Computed values

formula  system  functional  remark  result
F-covered Ru(10-10) (1.1 F atoms per nm² on the terrace)  etch step *RuO2F + *F → RuO2F2(g) (the Ru is an adatom, and takes F from the terrace), 0.92 nm² cell  r²SCAN+rVV10  not checked against measurements; its electronic state is in doubt; r2SCAN+rVV10's magnetism here may be an artefact; the initial surface has a lower form  energy of reaction to the adsorbed products, desorption energy not included 0.96 eV
OH-covered a-InGaZnO4 with 6.9 OH nm⁻²  reaction O-H* + O-GaEt2* → (O)2GaEt* + C2H6 (later ligand exchange; following O-H* + GaEt3 → O-GaEt2* + C2H6; the grafted Ga is bonded to two O of the surface), 1.16 nm² cell  HSE06-D3(BJ)//r²SCAN+rVV10  not checked against measurements; one patch of a glass that a learned potential made  ΔE to the non-interacting products (reaction energy) 0.01 eV; E_rxn, adsorbed final state, no desorption 0.90 eV